First-principles data

r2SCAN+rVV10 predicts that Cd2 O2 Pb1 S2 Sr1 (P3m1) has an average electron effective mass of 0.32 m_0.
PBEsol predicts that BaCaOsO6 (P3) (remark: doubtful) has an average electron effective mass of 1.34 m_0.
PBEsol predicts that InGa5Al2P8 (indium gallium aluminum phosphide) (R3m) (remark: doubtful) has an average electron effective mass of 0.33 m_0.
r2SCAN+D3(BJ) gives Al1 As1 Se1 Sn1 (P3m1) an average electron effective mass of 0.14 m_0.
LDA gives Au3NbSe4 (gold niobium selenide) (P-43m) an average electron effective mass of 0.19 m_0.
rev-vdW-DF2 gives NaAgCl6 (sodium silver chloride) (R-3) an average electron effective mass of 2.65 m_0.
HISS gives Al3 As1 In3 P5 (Cm) (remark: doubtful) an average electron effective mass of 0.31 m_0.
PBEsol+U gives SrMg2Zr2O7 (strontium magnesium zirconium oxide) (Imm2) an average electron effective mass of 0.53 m_0.
LDA gives LaCoH6 (lanthanum cobalt hydride) (R-3m) an average electron effective mass of 0.70 m_0.
HSE06 predicts that Cu2 Hg1 S1 Se3 Sn1 (Cm) has an average electron effective mass of 0.07 m_0.
PBEsol predicts that Cs2CdH4 (cesium cadmium hydride) (I4/mmm) has an average electron effective mass of 0.33 m_0.
PBEsol gives Ba2 Br1 I3 O8 (C2) an average electron effective mass of 0.78 m_0.